First-principles data

[r2SCAN+rVV10] clean Co(0001) surface, surface Co atom (bonded to H and 9 Co; level with the adsorbate-free surface's top heavy atom; one of 2 alike) beside reacted BuSH (split into C4H9S (on Co) and H (on Co)), surface coverage 1.19 nm⁻² (remark: other products may be lower): d(Co–H) = 1.73 Å, minimum Co–Co bond length = 2.41 Å, length of the longest cobalt–cobalt bond = 2.47 Å